Calculated properties

With B1WC, we obtain for TeAsCl (space group C2/m, no. 12) a calculated band gap of 0.8 eV. With DFT-LDA, we obtain for Mg2Sn5S5Se2 (space group R3m, no. 160) (-0.8% isotropic strain within the (10-10) plane) a calculated band gap of 0.0 eV. With rev-vdW-DF2, we obtain for Sn3SiC4 (space group P-6m2, no. 187) a calculated band gap of 0.0 eV. With vdW-DF-C09, we obtain for C16H4Cl4N4 (space group P-1, no. 2) (+0.5% isotropic strain within the (010) plane) a calculated band gap of 1.6 eV. With HSE, we obtain for Au4BSi (space group C2/m, no. 12) a calculated band gap of 0.0 eV. Calculations on ScAuIn5 (space group P4/mmm, no. 123) (uniaxial [001] strain of -2%) with WC yield a calculated band gap of 0.0 eV. Calculations on RbPb2F5 (space group I4/mmm) with DD-r2SCANH yield a calculated band gap of 6.5 eV. Calculations on La2Hf2SiO9 (space group C2/m, no. 12) (at the lattice parameters of La2Ti2SiO9) with evGW@r2SCAN yield a calculated band gap of 6.8 eV. Calculations on Nb2Se (space group C2/m, no. 12) with optB88-vdW yield a calculated band gap of 0.0 eV. Calculations on TeI4 (space group I4_1/amd, no. 141) (uniaxial [001] strain of +2.25%, laterally clamped) with r2SCAN+D3(BJ) yield a calculated band gap of 1.8 eV. With MS1, we obtain for Fe2Ni3Ge (space group P-3m1, no. 164) a calculated band gap of 0.0 eV. Calculations on TeSe3O (space group P1, no. 1) (+1.5% isotropic strain within the (001) plane) with WC yield a calculated band gap of 1.0 eV. Calculations on Cu2Co3In3 (space group P-62m, no. 189) with PBEsol+DMFT yield a calculated band gap of 0.0 eV. With GGA-PBEsol, we obtain for Ba4Sn3Ge9 (space group Cm, no. 8) (uniaxial [001] strain of +1.6%) a calculated band gap of 0.0 eV. With r2SCANh, we obtain for C6H5FN2 (space group P-1, no. 2) (under an applied pressure of 6 GPa) a calculated band gap of 4.1 eV. Calculations on AlGa (space group Amm2, no. 38) with r²SCAN yield a calculated band gap of 0.0 eV. With N12, we obtain for Cd3SbBr3 (space group Pm-3m, no. 221) (-3.6% isotropic strain within the (111) plane) a calculated band gap of 0.0 eV. Calculations on ZrSnSe2Te2 (space group P2/m, no. 10) with r2SCAN+rVV10 yield a calculated band gap of 0.0 eV. Calculations on Ti4Co2AgIn4 (space group P2/m, no. 10) (+2.4% isotropic strain within the (001) plane) with GGA-PBEsol yield a calculated band gap of 0.0 eV. With HSE, we obtain for CdMg2ZnS4 (space group P3m1, no. 156) (P3m1 ordering, 30% unlike pairs) a calculated band gap of 3.0 eV. With revTPSS, we obtain for MoReS4 (space group P-6m2) a calculated band gap of 0.0 eV. With HSE, we obtain for La2Rh4FeBi3 (space group P-4m2, no. 115) (remark: not the ground state) a calculated band gap of 0.0 eV. Calculations on C26H18N4Ni (space group Cmc2_1, no. 36) (under an applied pressure of 1 GPa) with TASK yield a calculated band gap of 1.7 eV. With HSE, we obtain for Ba2FeF6 (space group I4/mmm, no. 139) (AFM, alternating (001) planes) a calculated band gap of 3.8 eV. With SOGGA11-X, we obtain for high-pressure UO3 (+1.8% shear, axes [100] and [010]) a calculated band gap of 6.2 eV. As measured, unstrained UO3 (phase not stated) has a band gap of 2.3 eV. Calculations on Hf4TiS5Se5 (space group P3m1, no. 156) (-1% isotropic strain within the (0001) plane) with DFT-LDA yield a calculated band gap of 0.0 eV. Calculations on Pb6Cd4Se4TeS5 (space group Pm, no. 6) (uniaxial [100] strain of -4.5%, laterally clamped) with OFR2 yield a calculated band gap of 0.4 eV. Calculations on Sr2IrNi (space group R3m, no. 160) with DFT-LDA yield a calculated band gap of 0.0 eV. Calculations on C8H4N2 (space group P2_1/c, no. 14) with DD-RSH-CAM yield a calculated band gap of 5.9 eV. Calculations on MgAg2MnO4 (space group P2/m, no. 10) (-0.75% isotropic strain within the (001) plane) with N12 yield a calculated band gap of 0.3 eV. Calculations on C22H24S2 (space group P-1, no. 2) with DFT-LDA yield a calculated band gap of 2.7 eV. Calculations on AsOFCl2 (space group P2_1/c, no. 14) (at the lattice parameters of POFCl2) with HSE06+D3(BJ) yield a calculated band gap of 4.8 eV.